Computed values

AM05 run on CMn2 (space group C2/m, #12), up-up-down-down magnetic structure (remark: doubtful: it includes the strain energy of another functional's geometry) finished: relative total energy (ferromagnetic start = 0) = 19.74 meV per Mn atom
r²SCAN+D3(BJ) run on NbWS2Se2 (space group Pm, #6) finished: a-axis lattice constant = 5.733 Å, b lattice parameter = 3.306 Å, c = 12.64 Å, ρ_calc = 6.915 g/cm^3, average distance from each atom to its closest neighbor = 2.472 Å, cell angle beta (conventional cell) = 90.53 °
r²SCAN run on NbMnCoPt (space group Pmmm, #47) (remark: doubtful) finished: volume per atom = 14.0 Å^3/atom
HSE run on V6NO (space group R-3, #148), using the Ti6NO cell parameters finished: electronic density of states near the Fermi level (within about 0.2 eV) = 0.508 states/eV per atom
SevenNet-0 (machine-learned potential) run on TiPtNiMg (space group F-43m, #216) finished: volume per atom = 14.8 Å^3/atom
BEEF-vdW run on CaAgGe (space group P63/mmc, #194) finished: E_f = -0.40 eV atom⁻¹
GGA-PBEsol run on CaYCo2Si (space group Imm2), on the lattice of CaYCo2Ga finished: Debye temperature (elastic) = 331.8 K
PET-OMat-S (machine-learned potential) run on La5P4Sb (space group Immm) finished: lowest zone-center optical phonon frequency (negative if imaginary) = 57.47 cm⁻¹
HSE run on LiAlSe2 (space group Aem2, #39) finished: median optical transition energy E_med = 7.227 eV, configurational energy (I-42d ordering taken as zero) = 52.58 meV/atom
r²SCAN run on CoNi2Ge4 (space group R-3m, #166) finished: electronic density of states near the Fermi level (within about 0.2 eV) = 0.399 states/eV per atom
MACE-MPA-0 (machine-learned potential) run on Cr2FeGaN (space group P4/mmm, #123) finished: E_f = -0.24 eV atom⁻¹
PET-OMat-S (machine-learned potential) run on PrBiSe3 (space group Cmcm, #63) finished: lowest zone-center optical phonon frequency (negative if imaginary) = 31.61 cm⁻¹
HSE run on tetragonal CaTiO3 (remark: without LO-TO splitting) finished: highest optical phonon frequency at Γ = 863 cm⁻¹
r²SCAN run on AuInSnTe4 (space group I-4), on the lattice of AgInSnTe4 finished: hole conductivity effective mass (directional harmonic mean) = 0.144 m0
DFT-LDA run on NpS (space group Pm-3m) finished: electronic density of states near the Fermi level (within about 0.2 eV) = 2.402 states/eV per atom, Fermi-surface average of v_F = 1.774 10⁵ m/s, spin polarisation in the vicinity of the Fermi level = 79.41 %, maximum site-projected spin moment = 3.835 μ_B; vs measured: NpS (Fm-3m): ordered moment 0.9 μB (for Np, 4.2 K)
DFT-LDA run on Pb4GeSe3Te2 (space group R-3m, #166) (remark: doubtful: the gap is so narrow that the bands may be inverted) finished: hole conductivity effective mass (directional harmonic mean) = 0.086 m0
GGA-PBEsol run on NaTaF3 (space group Imma, #74) (remark: doubtful: the cells may be in different spin or electronic states, so their differences needn't come from the stated change) finished: E_f = -1.95 eV atom⁻¹
SevenNet-l3i5 (machine-learned potential) run on LaY2Fe9 (space group R-3m) finished: polycrystalline shear modulus in the Voigt-Reuss-Hill approximation = 28.80 GPa, isotropic Young's modulus in the Voigt–Reuss–Hill (VRH) scheme = 78.75 GPa, elastic stiffness coefficient c11 = 140.1 GPa, elastic stiffness coefficient c12 = 81.16 GPa, elastic stiffness coefficient c13 = 74.17 GPa, elastic stiffness coefficient c33 = 150.0 GPa
DFT-LDA run on PuGa2 (space group P6/mmm, #191), (11-20)-plane biaxial strain: +2.25% finished: electronic density of states near the Fermi level (within about 0.2 eV) = 2.455 states/eV per atom, Fermi-surface average of v_F = 1.219 10⁵ m/s, spin polarisation in the vicinity of the Fermi level = 73.12 %, maximum site-projected spin moment = 5.135 μ_B
GGA-PBEsol run on NbCu2CoAl2 (space group Pmma, #51), uniaxial [010] strain of +1% finished: electronic density of states near the Fermi level (within about 0.4 eV) = 0.577 states/eV per atom, E_strained − E_unstrained = 0.250 meV/atom, σ_uniaxial (tensile > 0) = 0.753 GPa
HSE run on Bi2SO5 (space group P1, #1), at 5 GPa finished: a-axis lattice constant = 4.088 Å, b lattice parameter = 4.088 Å, c = 6.840 Å, ρ_calc = 8.225 g/cm^3, average distance from each atom to its closest neighbor = 1.846 Å, minimum first-shell coordination distance d_min of S = 1.499 Å
PBEsol+DMFT run on Ti5Mo3 (space group P4/mmm, #123) finished: maximum PM-phase persistent d-shell moment = 0.203 μ_B, largest instantaneous d-shell magnetic moment = 1.765 μ_B, quasiparticle mass renormalization = 1.174
HSE run on K4CuAgSbBi (space group Cm, #8) finished: calculated lowest direct band-gap energy E_dir = 1.822 eV
HSE run on Rb2InBiCl6 (space group R3, #146) finished: ρ_calc = 3.231 g/cm^3, average distance from each atom to its closest neighbor = 2.882 Å, a-axis lattice constant = 7.920 Å, c = 20.08 Å, average distance from the Rb site to its 6 nearest neighbors = 3.385 Å